Computed values

rev-vdW-DF2 run on reaction CH3C(CH2)C(CH3)CH3* → dmbd* + H* on Ru(10-15), dmbd: 2,3-dimethylbutadiene (remark: not checked against measurements) finished: reaction energy (each species adsorbed separately) = -0.60 eV
r2SCAN+rVV10//rev-vdW-DF2 run on reaction Mo(C6H6)2* + O* → Mo(C6H6)* + cyclo[CH(O)CHCHCHCHCH]* on Mo(321) (remark: this method puts whole depositions too far uphill) finished: reaction energy (each species adsorbed separately) = 0.36 eV